DFT results

PBE0-D3(BJ)//ωB97X-D3(BJ) predicts that the product complex of the gas-phase ligand exchange Cu(dmap)2 + AlCl3 → Cu(dmap)Cl + Al(dmap)Cl2 (doublet; dmap: 1-dimethylamino-2-propoxide) (remark: not checked against measurements) has an enthalpy relative to the separated reactants at 298 K of -325.0 kJ/mol.
RPBE//rev-vdW-DF2 predicts that the transfer of one hydrogen atom from SiH2I2* to the surface, leaving SiHI2*, on I-modified CoSi(100) (Co/Si-terminated, 5.1 preadsorbed I/nm²) (surface cell area 1.17 nm²) (remark: not checked against measurements; it may split as it lands; the layer rearranges into a higher form than its reference, and a lower one may exist; the search may have missed a lower arrangement of the layer) has an energy of reaction with all species adsorbed separately of 1.33 eV.
r2SCAN with semicore states predicts that an O atom (bonded to 2 Ga and 1 Zn at 1.81 to 2.06 Å) in amorphous Ga-Zn oxide (Ga:Zn = 1:1) (defect-free, quenched sample 3) (remark: such values missed their lab check; a learned potential made the glass) has a C_Q(¹⁷O) of 4.66 MHz.
DD-PBE0 on HSE06 geometries gives Pd replacing Al in w-aluminum nitride (charge +1, spin 1, about C3v symmetry, nucleus: Al with 4 N at 1.88 to 1.98 Å, 4.82 Å from the atom with the most spin) (remark: the isotropic part lacks core polarization) a ²⁷Al Fermi contact coupling A_iso of 0.15 MHz and a ²⁷Al anisotropic hyperfine constant b (A∥ = a + 2b) of 0.21 MHz.
LDA predicts that the Sr4Zr3O10 member of the Ruddlesden-Popper homologous series (monodomain P21/c phase under (001) epitaxial strain of 0%, referred to ideal Ruddlesden-Popper axes a ≤ b, fixed-strain response at 0 K) (remark: not checked against measurements; the Ruddlesden-Popper cell can't hold tilts that may lower it) has a mean static relative permittivity of 27.4, a static k value in the film thickness direction of 21.1, an ε_a(0) of 30.5, an ε_b(0) of 30.5 and a static k value in the c direction of 21.1.
PBEsol on rescaled r2SCAN geometries predicts that a free-standing 1.14 nm thick (001) film of tantalum phosphide (space group I41md) (8 atomic planes, different top and bottom terminations (top: Ta), ordered array of 9 O adatoms per nm² on the upper surface, at 300 K, current flow in the better-conducting in-plane ⟨100⟩ direction) (remark: not checked against measurements; for the clean film: functionals differ widely on its moments) has a ballistic conductance normalized to the clean-film value in the same crystallographic direction of 0.759.
r2SCAN predicts that Ag diffusion along the coincidence interface of Cu(111) with N-terminated wurtzite AlN(000-1) (matched at 13:9 surface cells, rotated by 13.9°, AlN strained by -2.2% and -2.2%) (remark: this method missed its lab check; an idealized interface; the cell's two interfaces act on each other across the thin layer) has a Q along [-101] (formation + migration) of 0.86 eV, a Q along [1-21] (formation + migration) of 0.86 eV, an activation energy in the easiest direction minus the bulk value of -0.94 eV and a ΔQ + E_seg for the direction of lowest activation energy, with ΔQ = Q_gb − Q_bulk of -1.31 eV.
LAK on r2SCAN geometries predicts that an In atom (bonded to 6 O; 3.54 Å from the defect) at an O vacancy holding one H (charge +1; as H on metal; the missing O was bonded to 2 In and 1 Ga; nearest metals Ga at 1.7 Å, In at 2.4 Å, In at 2.6 Å, In at 3.3 Å and In at 3.6 Å) in amorphous In-Ga-Zn oxide (In:Ga:Zn = 4:1:1) (remark: such values missed their lab check, which had only other elements; a learned potential made the glass) has an indium-115 quadrupolar coupling C_Q of 87 MHz.